DFT results

a shorted capacitor of polar (Pca21) Hf0.5Zr0.5O2 (001) between Ti(0001) electrodes, 8 cation planes thick, ordered alloy, hcp Ti strained to fit the film, abrupt single-domain model, polarization counted from cubic fluorite, polarized from bottom to top, with one O moved from the film's outermost layer into the electrode at the bottom interface, one per 79 Å², neutral cell by PBEsol on r²SCAN+rVV10 geometries (remark: the same calculation in r2SCAN+rVV10 missed its lab check; the film became distorted at an interface) → energy change on moving that oxygen atom into the electrode 0.02 eV
polar o-phase (Pca21) ZrO2(001) with IrAl(110) top and bottom contacts shorted together, 8 cation planes thick, CsCl-type IrAl strained to fit the film, abrupt single-domain model, polarization counted from cubic fluorite, polarized from bottom to top, with one O moved from the film's outermost layer into the electrode at the top interface, one per 80 Å², neutral cell by PBEsol on r²SCAN+rVV10 geometries (remark: the same calculation in r2SCAN+rVV10 missed its lab check) → energy change on moving that oxygen atom into the electrode 3.16 eV
a shorted capacitor of polar (Pca21) HfO2 (001) between Co-ended CoSi2(001) electrodes, 8 cation planes thick, fluorite-type CoSi2 strained to fit the film, abrupt single-domain model, polarization counted from cubic fluorite, polarized from bottom to top, with one O moved from the film's outermost layer into the electrode at the bottom interface, one per 52 Å², neutral cell by spin-polarized r²SCAN+rVV10 on geometries relaxed without spin (remark: the same calculation in r2SCAN+rVV10 missed its lab check; the electrode is strained by up to 5.6%) → energy change on moving that oxygen atom into the electrode 2.94 eV
ferroelectric o-phase (Pca21) Hf0.5Zr0.5O2 (001) layer between two grounded Ti-terminated TiC (111) contacts, 8 cation planes thick, ordered alloy, rock-salt TiC strained to fit the film, abrupt single-domain model, polarization counted from cubic fluorite, polarized from bottom to top, with one O moved from the film's outermost layer into the electrode at the bottom interface, one per 79 Å², neutral cell by PBEsol on r²SCAN+rVV10 geometries (remark: the same calculation in r2SCAN+rVV10 missed its lab check; an electrode reconstructed; the defect may be spread over several sites; the film became distorted at an interface) → energy change on moving that oxygen atom into the electrode 1.00 eV
Pd/o-Hf0.5Zr0.5O2/Pd stack in short circuit ((001)-oriented Pca2_1 film, (110)-oriented metal), 8 cation planes thick, ordered alloy, fcc Pd strained to fit the film, abrupt single-domain model, polarization counted from cubic fluorite, polarized from bottom to top, with one O moved from the film's outermost layer into the electrode at the top interface, one per 79 Å², neutral cell by PBEsol on r²SCAN+rVV10 geometries (remark: the same calculation in r2SCAN+rVV10 missed its lab check; an electrode reconstructed; the defect may be spread over several sites) → energy change on moving that oxygen atom into the electrode 3.46 eV
ferroelectric o-phase (Pca21) Hf0.5Zr0.5O2 (001) layer between two grounded Zr-terminated ZrB2 (0001) contacts, 8 cation planes thick, ordered alloy, AlB2-type ZrB2 strained to fit the film, abrupt single-domain model, polarization counted from cubic fluorite, polarized from bottom to top, with one O moved from the film's outermost layer into the electrode at the top interface, one per 79 Å², neutral cell by PBEsol with a finer k-mesh on r²SCAN+rVV10 geometries (remark: the same calculation in r2SCAN+rVV10 missed its lab check; the moved atom left the layer that it was put in; the film became distorted at an interface) → energy change on moving that oxygen atom into the electrode 0.09 eV